melt-quenched amorphous Zn0.54In0.22Sn0.19Ga0.05O1.325 by r2SCAN+rVV10 (remark: a learned potential made the glass) → electronic dielectric constant 4.32, static relative permittivity 14.6
melt-quenched amorphous SiBOxNy (Si:B = 66:34, O:N = 40:60) by r2SCAN+rVV10 (remark: a learned potential made the glass) → electronic dielectric constant 3.13, static relative permittivity 5.73